1. intermetallic Sc$_{4}$ZrNi$_{2}$Bi (Fmmm, No. 69), $\mathrm{Pb_{Bi}}$ defect, 1 of 4 replaced: r2SCAN+SOC density of electronic states g(E) within roughly 0.4 eV on either side of the Fermi level 0.967 states/eV per atom
2. intermetallic MgHfNi$_{4}$ (F$\bar{4}$3m, No. 216), neutral $\mathrm{Hf_{Mg}}$ defect, supercell of 24 atoms: r2SCAN density of electronic states g(E) within roughly 0.4 eV on either side of the Fermi level 0.726 states/eV per atom
3. ordered MoS$_{0.25}$Se$_{1.5}$Te$_{0.25}$ (Pm, No. 6): PBEsol+DMFT largest screened d-shell local moment in the paramagnetic phase 0.054 Bohr magnetons, max. instantaneous d moment 1.758 Bohr magnetons
4. Hf2NiC (Cmcm), (110) surface, 16.4 Å film: r2SCAN density of electronic states g(E) within roughly 0.2 eV on either side of the Fermi level 0.518 states/eV per atom
5. intermetallic La$_{2}$Rh$_{2}$Au (P4/mbm, No. 127), (100) face, 7.4 Å thin film: HSE06 calculated energy band gap 0.00 eV
6. Y2NiAl4Si2 (C2/m), Co substituting for Ni, 1 in 4: SG4 density of electronic states g(E) within roughly 0.4 eV on either side of the Fermi level 0.325 states/eV per atom
7. Ba$_{2}$CuO$_{3}$ (barium copper oxide) (Immm, No. 71), $\mathrm{N_{O}}$ defect (next to 2 Cu), N doping level: 16.7%: r2SCAN density of electronic states g(E) within roughly 0.4 eV on either side of the Fermi level 0.332 states/eV per atom
8. intermetallic Au$_{7}$Ag$_{2}$In$_{2}$ (C2/m, No. 12): PBEsol (remark: without LO-TO splitting) highest optical phonon frequency at Γ 186 1/cm
9. ordered AlAs$_{0.6}$Sb$_{0.4}$ (R3m, No. 160), (11$\bar{2}$0) face, 6.2 Å thin film: HISS+SOC (remark: doubtful: it includes the strain energy of another functional's geometry) surface formation energy 0.79 J/m2
10. MgLa2N2 (I4/mmm), Fe substituting for Mg, 1 in 5: HSE06 substitutional energy -0.18 eV
11. Hf$_{4}$NbN$_{4}$ (hafnium niobium nitride) (I4/m, No. 87), (001) face, 9.1 Å thin film: r2SCAN surface formation energy 1.75 J/m2
12. Sr$_{2}$PdCuAs$_{4}$ (strontium palladium copper arsenide), (110)-oriented film, ~8 Å thick, indexed on the ordered crystal's axes: optB88-vdW density of electronic states g(E) within roughly 0.2 eV on either side of the Fermi level 0.456 states/eV per atom
13. intermetallic CoPt$_{2}$Ni$_{2}$ (R3m, No. 160): r2SCAN cell parameter a 2.653 angstrom, c-axis length 31.88 angstrom
14. Sr$_{2}$BiI (strontium bismuth iodide), (11$\bar{2}$0)-oriented film, around 10 Å in thickness, indices relative to the ordered structure's axes, outermost Bi exchanged for Sb: PBEsol E$_{vac}$ − E$_{CBM}$ 2.73 eV
15. Sc5Al3 (P4/mmm): r2SCAN cell parameter a 3.126 angstrom, c-axis length 16.98 angstrom, calculated density 3.059 g cm⁻³, average nearest-neighbor distance 2.973 angstrom, shortest nearest-neighbor distance 2.968 angstrom
16. Ca$_{3}$HfTi$_{2}$Ir$_{3}$Ga$_{3}$ (Imm2, No. 44): HSE06 (remark: doubtful) effective mass of electrons 0.94 m_0
17. intermetallic ZnGaBi (F$\bar{4}$3m, No. 216), (110) face, 4.6 Å thin film: HISS+SOC (remark: doubtful) work function φ 4.16 eV
18. intermetallic W$_{2}$Mo$_{5}$ (I4/mmm, No. 139), neutral $\mathrm{W_{Mo}}$ defect (next to 8 Mo), molybdenum-rich, 35 atoms/cell: r2SCAN energy of formation 0.01 eV
19. InGa$_{2}$BP$_{4}$ (Amm2, No. 38): SevenNet-l3i5 (machine-learned potential) Debye temperature from elastic constants 315.1 K
20. ordered Hg$_{0.5}$Zn$_{0.5}$S (Pna2$_{1}$, No. 33), (010) face, 11.9 Å thin film: PBEsol surface formation energy 0.33 J/m2
21. Pt3CuAl2 (P4/mmm), Zn substituting for Cu, 1 in 4: LDA (remark: doubtful: it includes the strain energy of another functional's geometry) substitutional energy -0.73 eV
22. iron diboride, (10$\bar{1}$0)-oriented film, ~10 Å thick, outermost Fe replaced by Ru: SCAN+rVV10 work function φ 4.79 eV
23. Hg$_{4}$Zn$_{3}$Te$_{7}$ (mercury zinc telluride) (Cm, No. 8), $\mathrm{Al_{Hg}}$ defect (site 4 of 4), 1 of 12 replaced: LDA (remark: doubtful: it includes the strain energy of another functional's geometry) substitutional energy -0.10 eV
24. ordered Sc$_{0.5}$In$_{0.25}$Al$_{0.25}$N (Cmmm, No. 65), $\mathrm{Cd_{Sc}}$ defect, 1 of 8 replaced: LDA (remark: doubtful: it includes the strain energy of another functional's geometry) substitutional energy 6.61 eV